| compound | space group | case | experiment | method | result |
|---|---|---|---|---|---|
| orthorhombic CuRhMo2 | Pmmm | - | - | PET-OMAD-S (machine-learned potential) | average volume per atom 13.8 Å3/atom |
| Zr3SnH | Pm-3m | - | - | optB88-vdW | average volume per atom 18.3 Å3/atom |
| orthorhombic TeSe3O8 | Ama2 | ε = -3% along [010], all other strain components zero | - | HSE06+D3(BJ) | calculated E_g 4.60 eV |
| triclinic In2Si4O11 | P-1 | - | - | HSE06+D3(BJ) | calculated E_g 4.12 eV |
| CuPt-ordered AlGaAs2 | - | - | - | vdW-DF3-opt2 | average volume per atom 23.2 Å3/atom |
| orthorhombic Sn2InAgBa | Imm2 | - | - | HSE06 | N(E) within ~0.2 eV of E_F 0.247 states/eV per atom |
| tetragonal Ba4SbTe2Br | I4/mmm | - | - | LDA | average volume per atom 39.8 Å3/atom |
| orthorhombic Sr2BaSiO5 | Fmmm | - | - | r²SCAN+D3(BJ) | Γ-point frequency of the computational cell's topmost phonon branch 930.8 1/cm |
| tetragonal Ga2AlInAs4 | I-4 | - | - | HSE06 | average volume per atom 24.2 Å3/atom |
| monoclinic CdAg2SiSTe3 | Cm | - | - | PBEsol+U | conduction-band effective mass 0.08 m_0 |
| Zr2MoAu | P4/mmm | +2.25% shear strain between [100] and [001] | - | PBEsol+DMFT | largest persistent d-electron local moment in the paramagnet 0.021 μB; max. d-shell μ_inst 1.704 μB; quasiparticle mass enhancement factor m*/m_b 1.037 |
| Y2ScAlO6 | C2/m | - | - | PBEsol | calculated E_g 4.25 eV |
| orthorhombic SnSTe | I212121 | uniaxial [100] strain of -2% | - | r²SCAN+D3(BJ)+SOC | energy relative to the unstrained structure 0.884 meV per atom; tension-positive uniaxial stress -0.421 GPa |
| CaF2 | Fm-3m | -1.5% uniaxial strain along [110] | unstrained CaF2 (cubic, Fm-3m): thermal conductivity 10 W/(m K) | PET-OMat-S (machine-learned potential) | directionally averaged lattice thermal conductivity κ_L at 300 K 7.394 W m-1 K-1; average κ_L at 300 K (isotopically pure) 7.421 W m-1 K-1 |
| monoclinic AlInS2 | C2/c | - | - | HSE06 | calculated E_g 1.43 eV |
| Ti3CuN | P63/mmc | - | - | SCAN+rVV10 | N(E) within ~0.2 eV of E_F 0.690 states/eV per atom |